Compound & Symmetry & System & Theory & Remark & Result & experiment \\
\hline
Ga4ScYN6 & No. 8 & - & GW (G₀W₀@PBEsol) & - & calculated direct gap Eg,dir 3.564 eV & - \\
2H-tungsten diselenide & No. 194 & shear strain of +4.5% between the [1-100] and [0001] directions & PBE+D3(BJ) & doubtful & effective mass of electrons 0.45 mₑ & - \\
ordered Cd0.5Zn0.5O & No. 156 & biaxially strained by +3% in the (0001) plane & DFT-r2SCAN & - & E_strain 10.09 meV/atom; mean in-plane stress σ∥ (positive = tensile) 3.658 GPa & - \\
ordered ZnS0.5Se0.5 & No. 156 & - & DFT (LDA) & - & mean atomic volume 20 Å^3/atom & - \\
CdPbSTe & No. 123 & at 2 gigapascals & DFT-PBE & - & density of electronic states g(E) within roughly 0.2 eV on either side of the Fermi level 0.145 states/eV per atom & - \\
ordered Ge0.25Si0.75 & No. 115 & biaxially strained by -1.5% in the (100) plane & Tersoff (force field) & - & lowest optical phonon frequency at Γ (imaginary shown as negative) 206.1 cm-1 & - \\
MgCd3Zn3Se7 & R3m & +4.5% biaxial strain in the (0001) plane & DFT-PBEsol & - & calculated VBM–CBM gap 0.7 eV & - \\
lithium niobate (LiNbO3) & No. 38 & - & DFT-HSE06 & - & calculated direct gap Eg,dir 4.860 eV & LiNbO3 (R3c): smallest direct gap 3.9 eV (single crystal, 298 K, direct transition) \\